First-principles data

With r²SCAN+rVV10, we obtain for Ruddlesden-Popper-type Sr3Ti2O7 ((001) film at +2% biaxial strain, space group Fmm2, the ideal Ruddlesden-Popper cell's axes a ≤ b) (remark: not checked against measurements; functionals give different space groups; the cell is polar, so this may be a frozen ferroelectric's response) a polarization P from ionic displacements and formal charges of 12.8 μC/cm².

With CCSD(T)//ωB97X-D3(BJ), we obtain for the gas-phase dissociative electron attachment e⁻ + SiMeEt → SiEt + CH3⁻ (remark: not checked against measurements) a thermochemical onset at 0 K of 3.09 eV.

With ωB97M-V/SMD//B3LYP-D4, we obtain for the first transition state in the aqueous cleavage of the Si-C bond of SiF3-CH3 (a cluster model of a low-k organosilicate) by water (1 further explicit water, in pure water, associative path; at this point: 2 Si-O bonds form) a Wiberg index of the scissile Si–C bond to the leaving group of 0.81, a partial charge on the central Si from IAO population analysis of 1.90 e and an IAO charge on the leaving C of -0.92 e.

Calculations on a surface O atom (bonded to Hf, and to Hf of the adsorbate; level with the adsorbate-free surface's top heavy atom) beside the adsorbed product of the step O-H* + Hf(NMe2)4 → O-Hf(NMe2)3* + HNMe2 on HfO2 (amorphous, 6.7 surface OH per nm²) (θ = 0.84 nm⁻²) with r²SCAN on r²SCAN+rVV10 geometries (remark: one small patch, and a learned potential made the glass; the product may have lower forms) yield a net Bader charge of the oxygen atom in the ground state of -1.22 e and a Bader charge on O in the core-hole state, including the charge of the hole of -0.72 e.